Simulation summary

* monoclinic HfO2, hydrogen in an interstitial position adjacent to a fluorine substitutional on oxygen, at the O site with 4 Hf neighbors (average distance 2.20 Å), spin moment 1 μB in the -1 charge state and 0 μB in the -2 charge state, with the -1 charge state in a metastable structure: HSE06 hybrid DFT (remark: it has rearranged away from the named sites; one charge is never the lowest (negative U); such values missed their lab check) relaxation energy (charge -1, from the geometry of charge -2) 0.97 eV, Huang Rhys factor (charge -1, from the geometry of charge -2) 30, effective phonon energy (charge -1, along the -1/-2 configuration coordinate) 25 meV, relaxation energy (charge -2, from the geometry of charge -1) 0.83 eV, Huang Rhys factor (charge -2, from the geometry of charge -1) 24, effective phonon energy (charge -2, along the -1/-2 configuration coordinate) 26 meV
* wurtzite GaN, gallium self-interstitial, total magnetization (μB): 0 for q = +3, 1 for q = +2: DD-r2SCAN (remark: from an extrapolated curve; such values missed their lab check) relaxation energy (charge +2, from the geometry of charge +3) 0.90 eV, Huang Rhys factor (charge +2, from the geometry of charge +3) 28
* quartz (SiO2) (P3221, #154), oxygen self-interstitial, spin magnetic moments of 1 and 0 μB in charge states -1 and -2, respectively, metastable in charge state -1: DD-r2SCAN (remark: such values missed their lab check) relaxation energy (charge -1, from the geometry of charge -2) 2.07 eV, Huang Rhys factor (charge -1, from the geometry of charge -2) 54, effective phonon energy (charge -1, along the -1/-2 configuration coordinate) 34 meV, relaxation energy (charge -2, from the geometry of charge -1) 2.34 eV, Huang Rhys factor (charge -2, from the geometry of charge -1) 59, effective phonon energy (charge -2, along the -1/-2 configuration coordinate) 36 meV
* InGaZnO4 (P2/m, #10), phosphorus substitutional on oxygen, ordered cation arrangement, at the O site with 3 In and 1 Zn nearest neighbours, mean distance 2.12 Å, net magnetization 0 μB in charge state +7 and 1 μB in charge state +6, metastable structure in charge state +7: DD-r2SCAN (remark: it has rearranged away from the named sites; one charge is never the lowest (negative U); an unsure charge correction; from an extrapolated curve; such values missed their lab check) relaxation energy (charge +6, from the geometry of charge +7) 1.64 eV
* 4H-SiC (P63mc), N on C's site next to interstitial H, on the quasi-cubic site of C, net spin 0 μB at charge +2 and 1 μB at charge +1: HISS (remark: it has rearranged away from the named sites; one charge is never the lowest (negative U); the pair isn't bound at some charges; such values missed their lab check) relaxation energy (charge +2, from the geometry of charge +1) 3.05 eV
* diamond cubic Si (Fd-3m, #227), magnesium in an interstitial position, total magnetization (μB): 0 for q = +2, 1 for q = +1: r2SCAN meta-GGA (remark: depends on the cell's size; such values missed their lab check) relaxation energy (charge +2, from the geometry of charge +1) 0.00 eV, Huang Rhys factor (charge +2, from the geometry of charge +1) 0.14, effective phonon energy (charge +2, along the +2/+1 configuration coordinate) 32 meV, relaxation energy (charge +1, from the geometry of charge +2) 0.00 eV, Huang Rhys factor (charge +1, from the geometry of charge +2) 0.13, effective phonon energy (charge +1, along the +2/+1 configuration coordinate) 31 meV
* β-Si3N4 (P63/m, #176), germanium substitutional on silicon, total magnetization (μB): 1 for q = -1, 0 for q = -2: r2SCAN meta-GGA (remark: one charge is never the lowest (negative U); it has rearranged away from the named sites; such values missed their lab check) relaxation energy (charge -1, from the geometry of charge -2) 1.62 eV, relaxation energy (charge -2, from the geometry of charge -1) 2.71 eV